{"compound": "SnPt2Sc2", "space_group": "No. 127", "method": "DFT-r2SCAN", "formation energy [eV/atom]": -1.16}
{"compound": "CoMnScC2", "space_group": "No. 119", "method": "DFT-r2SCAN", "states at the Fermi level per eV per atom of its element (Sc 3d)": 0.59, "states at the Fermi level per eV per atom of its element (Mn 3d)": 0.95, "states at the Fermi level per eV per atom of its element (Co 3d)": 0.41, "states at the Fermi level per eV per atom of its element (C 2p)": 0.15}
{"compound": "Sr2K3Cl7", "space_group": "No. 139", "method": "r2SCAN+rVV10", "electron density of states mass [m_e]": 0.50, "effective density of conduction states at 300 K [per cm³]": 9e+18, "distance to the next conduction band [eV]": 0.75, "hole mass [m_e]": 8.6, "hole density of states mass [m_e]": 9.1, "effective density of valence states at 300 K [per cm³]": 6.8e+20}
{"compound": "Lu3GdS6", "space_group": "No. 11", "method": "DFT-r2SCAN", "formation energy [eV/atom]": -2.33}
{"compound": "CrIn3S6", "space_group": "No. 146", "method": "DFT-r2SCAN", "field gradient Vzz (Cr) [×10²¹ V/m²]": -0.047, "field gradient's asymmetry (Cr)": 0.80, "quadrupole coupling size (Cr) [MHz]": 0.169, "highest NQR line (Cr) [MHz]": 0.093}
{"compound": "Au6RhSc2", "space_group": "No. 12", "method": "DFT-r2SCAN", "interband ε2 (3 eV)": 14, "interband ε2 (5 eV)": 7.6}
{"compound": "HgAuCs2Cl", "space_group": "No. 129", "method": "r2SCAN+rVV10", "volume [Å³/atom]": 37.2}
{"compound": "Rb5TlCl6", "space_group": "C2/m", "method": "r2SCAN with spin–orbit coupling", "r2SCAN gap with the coupling [eV]": 4.58}
{"compound": "HgAc2O2S2", "space_group": "No. 164", "method": "r2SCAN+rVV10 shifted to the HSE06 gap", "refractive index at long wavelengths": 2.12, "electronic permittivity": 4.48, "refractive index at 589 nm": 2.19, "birefringence at long wavelengths": 0.375, "birefringence at 589 nm": 0.436, "Abbe number": 20}
{"compound": "Zn8AuZr3", "space_group": "No. 160", "method": "DFT-r2SCAN", "plasma frequency [eV]": 1.95, "rms Fermi velocity [×10⁵ m/s]": 2.13, "resistivity times mean free path [×10⁻¹⁶ Ω m²]": 30.0, "lowest plasma frequency [eV]": 1.63, "highest plasma frequency [eV]": 2.09, "resistivity times mean free path along best axis [×10⁻¹⁶ Ω m²]": 26.3}
{"compound": "VFe4Au", "space_group": "F-43m", "method": "DFT-r2SCAN", "magnetic moment [μB/atom]": 1.27}
{"compound": "AcKTeSe", "space_group": "No. 160", "method": "r2SCAN+rVV10", "formation energy [eV/atom]": -1.92}